Ba2Cu2SeSF2 (P4mm) | r2SCAN meta-GGA (remark: signs depend on the cell's orientation) | nonlinear optical coefficient d$_{33}$ 0.30 pm/V | nonlinear optical coefficient d$_{31}$ 0.23 pm/V
U(P$_{2}$S$_{6}$)$_{2}$ (I4$_{1}$/a) | r²SCAN+rVV10 | magnetic moment per atom 0.12 μB/atom